First-principles data

crystal & space group & system & functional & remark & mean distance between the dopant and its 8 nearest neighbours [Å] \\
\hline
Ca$_{8}$As$_{5}$S & I-4 & aluminum atom occupying an arsenic lattice site (site 2 of 2), 1 out of 10 & r²SCAN & doubtful: the cells may differ in a second way, such as a distortion that only some of them made, so their differences needn't come from the stated change & 3.079 \\
tetragonal SrHfO$_{3}$ & - & potassium atom occupying a strontium lattice site, 1 out of 6 & r²SCAN & doubtful: the cell, or its vacuum, may be too small for this result & 2.847 \\